{"formula": "CoPd5", "sg": "#155", "case": "cobalt-site ruthenium, 1 of 4 replaced", "xc": "GGA-PBEsol", "lattice constant a [Å]": 4.696, "lattice constant c [Å]": 13.36, "mean distance from the doped site to its 12 nearest neighbours [Å]": 2.727, "change in volume per atom [%]": 0.676}
{"formula": "TiNb2Mo5", "sg": "I4/mmm", "case": "Cr substituting for Mo (next to 2 Mo, 4 Nb and 2 Ti), 20% Cr", "xc": "r²SCAN", "lattice constant a [Å]": 6.306, "lattice constant c [Å]": 6.308, "mean distance from the doped site to its 8 nearest neighbours [Å]": 2.731, "change in volume per atom [%]": -2.849}
{"formula": "AgCuCdGeSe4", "sg": "I-4", "case": "Zn substituting for Ag, 1 in 4", "xc": "r²SCAN", "lattice constant a [Å]": 5.892, "lattice constant c [Å]": 11.38, "mean distance from the doped site to its 4 nearest neighbours [Å]": 2.500, "change in volume per atom [%]": 0.059}
{"formula": "nevskite (BiSe)", "case": "bismuth-site silicon (site 2 of 3), 16.7% Si doping", "xc": "r²SCAN+rVV10", "lattice constant a [Å]": 4.064, "lattice constant c [Å]": 23.55, "mean distance from the doped site to its 6 nearest neighbours [Å]": 2.759, "change in volume per atom [%]": -6.628}